Computed values

1. BaCu(SeO3)2 (C2/c): GGA-PBEsol largest transfer integral within the frontier d-band manifold 0.099 eV, spread in frontier d-orbital energies εd 0.00 eV, frontier d bandwidth Wd 0.45 eV, dimension of the network formed by the dominant hoppings tij 1
2. vanadomalayaite (VCaSiO5): GGA-PBEsol largest transfer integral within the frontier d-band manifold 0.438 eV, spread in frontier d-orbital energies εd 0.56 eV, frontier d-band width W 1.89 eV, dimension of the network formed by the dominant hoppings tij 1
3. 1T-VCl2 (P-3m1): GGA-PBEsol largest transfer integral within the frontier d-band manifold 0.246 eV, spread in frontier d-orbital energies εd 0.09 eV, frontier d-band width W 1.37 eV, dimension of the network formed by the dominant hoppings tij 2
4. CuBrCl (Cmc21): GGA-PBEsol largest transfer integral within the frontier d-band manifold 0.129 eV, spread in frontier d-orbital energies εd 0.00 eV, frontier d-band width W 0.96 eV, dimension of the network formed by the dominant hoppings tij 1
5. V4S9Br4 (P4/nmm): r²SCAN largest transfer integral within the frontier d-band manifold 0.121 eV, spread in frontier d-orbital energies εd 0.00 eV, frontier d-band width W 0.61 eV, dimension of the network formed by the dominant hoppings tij 2